Simulation summary

formula & symmetry & case & functional & remark & result \\
\hline
(100)-oriented Cs$_{2}$AsF$_{5}$ surface & I4mm & 6.6 Å film & DFT-r2SCAN & - & EA 1.1 eV \\
AuY$_{6}$Se$_{5}$ & C2/m & - & DFT-PBEsol & - & Θ$_{D}$ (elastic) 291.9 K \\
Ga$_{4}$Co$_{8}$Nb$_{3}$Ta & Pm$\bar{3}$m & - & BEEF-vdW & - & mean density of states in a window of roughly ±0.4 eV centred on E$_{F}$ 0.416 states/eV per atom; spin polarisation in the vicinity of the Fermi level 28.17 %; maximum local spin moment 1.008 μ_B \\
Hf$_{2}$MgS$_{4}$ & C2/m & - & BLYP & doubtful: it includes the strain energy of another functional's geometry & formation energy from the elements -1.5 eV per atom \\
In$_{3}$Pd$_{2}$Sc$_{3}$ & P$\bar{6}$2m & Al incorporated on the In sublattice, 1 in 9 & DFT-r2SCAN & - & energy of substitution 0.2 eV \\
Rh2O3(II)-type alumina & - & As incorporated on the Al sublattice, 1 in 16 & DFT-HSE06 & - & energy of substitution 7.1 eV \\
Si$_{2}$Te$_{2}$I & P$\bar{1}$ & nanosheet, 4 layers & HSE06+D3 & - & calculated lowest direct bandgap 2.458 eV \\
Ge$_{2}$HfTiO$_{6}$ & R3m & - & DFT-PBEsol & - & bulk modulus K 127 GPa \\
InPd$_{6}$Mn & P4/mmm & Pb incorporated on the In sublattice, 1 in 4 & AM05 & doubtful: it includes the strain energy of another functional's geometry & energy of substitution 0.6 eV \\
NbLaCa$_{2}$O$_{6}$ & Pc & - & r²SCANh & - & calculated largest gap near E$_{F}$ 4.899 eV; calculated occupied-unoccupied gap 4.899 eV \\
Fe2Pt2PdNi & Cm & (010) surface, 3.8 Å film & DFT-HSE06 & - & total magnetic moment per atom 1.5 Bohr magnetons per atom \\
Al$_{2}$GaP$_{2}$As & Cm & neutral Ga self-interstitial, 36-atom cell, from the pure elements & revTPSS & doubtful: it includes the strain energy of another functional's geometry & defect formation energy 3.2 eV \\